## clean Cu(111) surface, reaction HfCp(NMe2)3 → C11H22HfN3* + H* (by C-H scission; HfCp(NMe2)3 = (cyclopentadienyl)tris(dimethylamido)hafnium) at a full inhibitor layer of thiophene (bound by thiophene → C4H3S* + ½ H2; 4.7 per nm²), less one molecule per cell,, in-plane cell area 1.48 nm², pressure of the gas 10 Pa
transition-state theory on rev-vdW-DF2//r²SCAN+rVV10 results
remark: not checked against measurements; a product has no bond to the surface, and might desorb; with estimated vibrations
log10 of the backward rate constant (s⁻¹) at 250 °C: 11.1

## β-Si3N4(0001) with 6.0 OH and 6.0 NH per nm², carrying the product of O-H* + RuCpEt(CO)2 → O-Ru(C5H5)(CO)2* + C2H6, reaction Ru(C5H5)(CO)2* + H2 → RuH(CO)2* + CpH, in-plane cell area 1.50 nm², pressure of the gas 10 Pa
transition-state theory on HSE06-D3(BJ)//r²SCAN+rVV10 results
remark: not checked against measurements; a lower path may exist; the slab has a lower form; with estimated vibrations
log k (base 10, k in s⁻¹) for the surface reaction from the adsorbed state at 250 °C: -7.2